First-principles data

## elementary step Ru(CH3C(CH)C(CH2)CH3)(CO)3* → Ru(CO)3* + CH3C(CH)C(CH2)CH3* over the Ru(0001) slab
rev-vdW-DF2 results
remark: this method missed its lab check
activation energy from the adsorbed reactant: 0.07 eV

## decomposition of surface-bound SiHF2 to surface-bound SiF2 and hydrogen adatom on Rh(111)
r2SCAN+rVV10//rev-vdW-DF2 results
remark: the same calculation in rev-vdW-DF2 missed its lab check; the saddle is mainly another motion than the bond's breaking; the slab's lower magnetic state isn't used
activation energy from the adsorbed reactant: 0.03 eV

## the reaction CH2CH* → CH2C* + H* on W(110)
r2SCAN+rVV10//rev-vdW-DF2 results
remark: the same calculation in rev-vdW-DF2 missed its lab check
activation energy from the adsorbed reactant: 0.78 eV

## reaction cod* → cyclo[CH2CH2CHCHCH2CHCHCH]* + H* on Al-terminated θ-CuAl2(001), cod: 1,5-cyclooctadiene
RPBE//rev-vdW-DF2 results
activation energy from the adsorbed reactant: 1.48 eV
E_a,app (from the gas-phase reactant): 1.20 eV

## decomposition of surface-bound CH3CO to surface-bound CH2CO and hydrogen adatom on Mo(110)
r2SCAN+rVV10//rev-vdW-DF2 results
remark: the same calculation in rev-vdW-DF2 missed its lab check
activation energy from the adsorbed reactant: 0.43 eV

## reaction Ti(CH3)(Cp)* → Ti(Cp)* + CH3* on Si-terminated C54-TiSi2(111)
RPBE//rev-vdW-DF2 results
activation energy from the adsorbed reactant: 0.12 eV

## bond cleavage in MoO(NH3)Cl2* yielding MoO(NH3)Cl* and Cl* on the Mo/N-terminated (001) facet of β-phase Mo2N
rev-vdW-DF2 results
remark: this method missed its lab check
activation energy from the adsorbed reactant: 0.02 eV

## splitting of Al(CH3)I* into AlI* and CH3* on the Al3Ta(110) surface with aluminum as the outermost layer
RPBE//rev-vdW-DF2 results
remark: the saddle has no imaginary mode on a rigid slab; the surface itself rearranges
activation energy from the adsorbed reactant: 0.87 eV

## TiH(NH2)(a) → Ti(NH2)(a) + H(a) on TiN(100)-N/Ti
r2SCAN+rVV10//rev-vdW-DF2 results
remark: the same calculation in rev-vdW-DF2 missed its lab check
activation energy from the adsorbed reactant: 1.83 eV

## decomposition of surface-bound HCOO to surface-bound HCO and oxygen adatom on Cu(111)
rev-vdW-DF2 results
remark: this method missed its lab check
activation energy from the adsorbed reactant: 1.98 eV

## CH2CC(C)CHCHC* dissociation into CH2CCCHCHC* and C* on the Ni/Si-terminated NiSi(111) surface
rev-vdW-DF2 results
remark: this method missed its lab check
activation energy from the adsorbed reactant: 1.49 eV

## SiOCH3_ad → CH3O_ad + Si_ad on Si-terminated TaSi2 (10-12)
rev-vdW-DF2 results
remark: this method missed its lab check
activation energy from the adsorbed reactant: 0.76 eV

## decomposition of surface-bound AlHF2 to surface-bound AlHF and fluorine adatom on Ir(111)
rev-vdW-DF2 results
remark: this method missed its lab check; a bond is so stretched that an adsorbate may be little more than its pieces; the barrier may be too low, as DFT didn't follow the whole path; the barrier may be far too high, as the path may not begin at the reactant's lowest pose
activation energy from the adsorbed reactant: 2.52 eV

## the reaction Ta(NH2)Br3* → Ta(NH)Br3* + H* on N-terminated ε-TaN(10-11)
optB88-vdW//rev-vdW-DF2 results
remark: the same calculation in rev-vdW-DF2 missed its lab check
activation energy from the adsorbed reactant: 1.11 eV

## decomposition of SiH2Br* into SiHBr* and H* over the Mo/Si-terminated (110) facet of MoSi2 in its tetragonal phase
RPBE//rev-vdW-DF2 results
remark: a lower path, on which other bonds change too, may exist; further bonds break past the saddle
activation energy from the adsorbed reactant: 0.61 eV

## Co(CO)(NO)* → Co(CO)* + NO* on Co/Si-terminated CoSi2(110)
optB88-vdW//rev-vdW-DF2 results
remark: the same calculation in rev-vdW-DF2 missed its lab check
activation energy from the adsorbed reactant: 0.12 eV